{"compound": "α-cristobalite SiO2(101) slab with single (Q3) silanols at a coverage of 4.9 nm⁻²", "system": "C atom (in a molecule with no bond to the surface; bonded to H and 2 C; one of 3 alike) of intact adsorbed pyridine, coverage 0.61 per nm²", "method": "r2SCAN+rVV10", "bond length C-H [Å]": 1.08, "shortest bond length C-C [Å]": 1.38, "longest bond length C-C [Å]": 1.39, "height above the adsorbate-free surface's top heavy atom [Å]": 2.3}